First-principles data

- the aqueous cleavage of the B-O bond of B(OH)F-OSi(OH)3 (a cluster model of borosilicate glass) by HF2⁻ with NH4⁺, 3 further explicit waters, etchant at 1 mol/L, its parts already together, an alternative to the lowest path found, associative path: PBE0-D3(BJ)/SMD//B3LYP-D4 (remark: this method missed its lab check) largest free energy barrier at 25 °C measured from the reactants or any preceding minimum 54.5 kJ/mol